First-principles data

With PET-MAD-S 1.6+D3(BJ) (machine-learned potential), we obtain for BeZnGe2As4 (space group I-4, tetragonal) (strained +2.25% in shear between [100] and [001]) an E_strain of 1.972 meV per atom and a tangential stress of 1.329 GPa.
Calculations on vanadium iron aluminum silicide (VFe4AlSi2) (space group R-3m, rhombohedral) (-2.25% (10-10) biaxial strain, out-of-plane dimension fixed) with r2SCAN+rVV10 yield an E_strain of 23.25 meV per atom and a mean in-plane stress σ∥ (positive = tensile) of -16.54 GPa.
Calculations on lead tin selenide (Pb3SnSe4) (space group R-3m, rhombohedral) (-3% (0001) biaxial strain, out-of-plane dimension fixed) with PBEsol yield an E_strain of 19.90 meV per atom and a mean in-plane stress σ∥ (positive = tensile) of -4.063 GPa.
With LDA, we obtain for ordered Sn0.6Ge0.4S2 (space group P-3m1, trigonal) (-0.8% (0001) biaxial strain) an E_strain of 1.367 meV per atom and a mean in-plane stress σ∥ (positive = tensile) of -1.332 GPa.
With r2SCAN, we obtain for rhodium aluminum sulfide (RhAl3S6) (space group R-3, rhombohedral) (uniaxially strained by +1.6% along [0001]) an E_strain of 1.581 meV per atom and an axial stress under uniaxial loading (tensile positive) of 1.833 GPa.
With r2SCAN, we obtain for NaIn3P2Te2 (space group P-4m2, tetragonal) (-3% (001) biaxial strain, out-of-plane dimension fixed) an E_strain of 17.11 meV per atom and a mean in-plane stress σ∥ (positive = tensile) of -3.111 GPa.
With LDA, we obtain for ordered In0.5Ga0.5P (space group P3m1, trigonal) (uniaxial strain ∥ [1-100]: -2.25%, transverse dimensions constant) an E_strain of 4.931 meV per atom and an axial stress under uniaxial loading (tensile positive) of -3.126 GPa.
Calculations on InGeS3 (space group C2/m, monoclinic) (-2% (001) biaxial strain) with LDA yield an E_strain of 3.820 meV per atom and a mean in-plane stress σ∥ (positive = tensile) of -1.463 GPa.
Calculations on Ga5N2As2Sb (space group R3m, rhombohedral) (-1% (0001) biaxial strain) with HSE12s yield an E_strain of 2.132 meV per atom and a mean in-plane stress σ∥ (positive = tensile) of -1.843 GPa.
Calculations on mercury telluride (HgTe) (space group P3221, trigonal) (strained +1.2% in shear between [11-20] and [0001]) with PBEsol+D3(BJ) yield an E_strain of 0.313 meV per atom and a tangential stress of 0.302 GPa.
Calculations on CaNi4O8 (space group R-3m) (+1.5% biaxial strain in the (0001) plane, other dimensions held) with SevenNet-l3i5 (machine-learned potential) yield an E_strain of 3.880 meV per atom and a mean in-plane stress σ∥ (positive = tensile) of 3.325 GPa.
Calculations on Cs2KNaOI2 (space group Immm) (+2.4% biaxial strain in the (001) plane, other dimensions held) with PET-OMat-S (machine-learned potential) yield an E_strain of 4.801 meV per atom and a mean in-plane stress σ∥ (positive = tensile) of 0.756 GPa.
Calculations on sodium lutetium sulfide (NaLuS2) (space group R-3m, rhombohedral) (-1.5% (0001) biaxial strain) with PET-MAD-S 1.6 (machine-learned potential) yield an E_strain of 4.030 meV per atom and a mean in-plane stress σ∥ (positive = tensile) of -2.036 GPa.
With r2SCAN+rVV10, we obtain for KRbIn2As2O (space group Cm, monoclinic) (strained +0.75% in shear between [010] and [100]) an E_strain of 0.097 meV per atom and a tangential stress of 0.159 GPa.
With r2SCAN+D4, we obtain for ordered Ga0.75Al0.25P0.25Sb0.75 (space group Cm, monoclinic) (-2% (010) biaxial strain) an E_strain of 9.034 meV per atom and a mean in-plane stress σ∥ (positive = tensile) of -2.795 GPa.
Calculations on CdGaAsS (space group R3m, rhombohedral) (+1% (0001) biaxial strain) with r2SCAN yield an E_strain of 1.719 meV per atom and a mean in-plane stress σ∥ (positive = tensile) of 1.274 GPa.